DFT results

With r2SCAN, we obtain for the (100) face of tetragonal MgLaPd2Zn in I-4m2, #119 (film thickness 6.0 Å) a mean distance to the nearest neighbour of 2.686 Å, a distance between the film's outermost nuclei of 4.162 Å and a shortest distance between two atoms of 2.552 Å.
Calculations on a 2D form of monoclinic Sn2S2SeTe in Pm, #6 (1 layer thick) with r²SCAN+D3(BJ) yield a mean distance to the nearest neighbour of 2.669 Å, a height between the outermost atoms of 3.268 Å, a lattice constant a of 3.822 Å and a lattice constant b of 6.588 Å.
With r2SCAN, we obtain for the (110) face of tetragonal Hf5RuRh4 in P4/mmm, #123 (film thickness 7.0 Å) a mean distance to the nearest neighbour of 2.717 Å, a distance between the film's outermost nuclei of 4.728 Å and a shortest distance between two atoms of 2.631 Å.
Calculations on the (100) face of tetragonal HfNb2Ga2 in P4/mbm, #127 (film thickness 7.0 Å) with r2SCAN yield a mean distance to the nearest neighbour of 2.645 Å, a distance between the film's outermost nuclei of 5.524 Å and a shortest distance between two atoms of 2.571 Å.
With r2SCAN, we obtain for the (010) face of orthorhombic Ni2CuAl4 in Amm2, #38 (film thickness 6.9 Å) a mean distance to the nearest neighbour of 2.451 Å, a distance between the film's outermost nuclei of 5.550 Å and a shortest distance between two atoms of 2.353 Å.
With HSE06, we obtain for the (010) surface of Cd2ZnSe3 in Imm2 (12.6 Å film) a mean distance to the nearest neighbour of 2.520 Å, a distance between the film's outermost nuclei of 10.76 Å and a shortest distance between two atoms of 2.437 Å.
With r2SCAN, we obtain for the (11-20) face of rhombohedral In5N2As2Sb in R3m, #160 (film thickness 8.0 Å) a mean distance to the nearest neighbour of 2.345 Å, a distance between the film's outermost nuclei of 7.846 Å and a shortest distance between two atoms of 2.090 Å.
Calculations on the (10-10) face of hexagonal TiCrAs in P-62m, #189 (film thickness 17.0 Å) with PBEsol yield a mean distance to the nearest neighbour of 2.453 Å, a distance between the film's outermost nuclei of 15.47 Å and a shortest distance between two atoms of 2.332 Å.